1. amorphous oxide with a metal composition of In:Ga:Zn = 2:1:2, O atom (bonded to 2 In and 1 Zn; 2.92 Å from the defect) at interstitial H (charge -1; as a hydroxyl; nearest metals Zn at 2.4 Å, In at 2.5 Å, Zn at 2.6 Å, Zn at 3.0 Å and In at 3.0 Å): DFT-r2SCAN (remark: such values missed their lab check; a learned potential made the glass; it may ionize in a larger cell; metals trap two of the electrons, and in HSE06 such forms are almost never as stable as charge +1; includes a lasting rearrangement of the glass) ¹⁷O quadrupole coupling constant (C_Q) -2.86 MHz, asymmetry ηQ of the quadrupole coupling tensor 0.15
2. diamond(100)-(2×1), with one H on each dimer atom, after replacing 1.0 H per nm² by Cl, 1.01 nm² cell: r²SCAN+rVV10 (remark: from a provisional projection) pre-modification mean ICOHP of the C-C back bonds that survive, at surface C that becomes bonded to 1 added Cl -10.08 eV, post-modification mean ICOHP of surviving C-C back bonds at surface C bonded to 1 added Cl -10.16 eV
3. rutile SnO2 (P42/mnm), Nb on Sn's site next to Zn on Sn's site, charge 0, spin 1/2, about Cs symmetry, nucleus: Sn with 6 O at 2.00 to 2.17 Å, 2.17 Å from the atom with the most spin: r²SCAN on HSE06 geometries site spin magnetisation (Voronoi-cell integration) -0.007 electrons
4. In2O3 (cubic, Ia-3) with a substitutional Br content of 9.5×10²⁰/cm³ (2.08% of O lattice sites), periodic neutral impurities, r2SCAN lattice of the undoped host, spin-orbit coupling neglected: HSE06 on r²SCAN geometries (remark: not checked against measurements) Ω_cell × rms electron–dopant matrix element Mkk′ for k and k′ 0.62 Å⁻¹ apart at 1.21 eV from the band edge 27 eV Å³
5. Sb at the coincidence interface of Mo(110) with bcc Ta(110), one solute atom per 0.63 nm², matched at 9:8 surface cells, rotated by 19.5°, Ta strained by 1.1% and 1.1%: RPBE (remark: the same calculation in r2SCAN missed its lab check; an idealized interface, with no sites tried inside the Ta; an atom of the conductor has entered the other material) free-surface minus interface segregation energy per solute atom (Rice-Wang, negative = embrittling), with the solute on the Mo fracture surface -3.36 eV
6. Ir(cod)Cp adsorbed on Ir(111) precovered with 7.4 O per nm², 1.61 nm² cell, cod: 1,5-cyclooctadiene: rev-vdW-DF2 shortest C–Ir bond length between adsorbate and surface 2.18 Å, longest intra-adsorbate Ir-C bond length 2.33 Å, max. C-C bond length (adsorbate) 1.54 Å, intramolecular C–H bond length of the adsorbed species 1.17 Å
7. orthorhombic Si2N2O (Cmc21), cobalt at the silicon position, spin-5/2 center with charge 0 and roughly C1 symmetry: PBEsol on HSE06 geometries N↑ − N↓ summed over all Co atoms 2.95 electrons, N↑ − N↓ summed over all N atoms 1.49 electrons, N↑ − N↓ summed over all O atoms 0.40 electrons, N↑ − N↓ summed over all Si atoms 0.17 electrons
8. [VO(C6H6O7)(OH)(H2O)] (solvent: water), distorted octahedral, singlet, ligand bound by 1 alcohol O and 2 carboxyl O, protonated at carboxyl O ×2; ligand, in any protonation state: citrate: ωB97M-V/SMD//B3LYP-D4 with no outer waters V–O Wiberg bond order to the ligand's alcohol group 0.86, lowest Wiberg bond index (WBI) among the V–carboxyl O bonds 0.09, highest V–O(carboxyl) Wiberg bond order 0.47, V–O(oxo) Wiberg bond order 2.06, V–hydroxido Wiberg BO 0.96, V–OH₂ bond order (Wiberg) 0.33